DFT results

Task: estimate the DFT (PBE) result for CdSeO3 (Pnma) (+2.25% shear strain between [010] and [100]).
Answer: computed minimum direct energy gap 3.127 eV

Task: estimate the DFT-LDA result for In3AlP2As2 (Cm) (+3% biaxial strain in the (100) plane) (remark: doubtful: the gap is so narrow that the bands may be inverted).
Answer: mh* (harmonic average over directions) 0.335 mₑ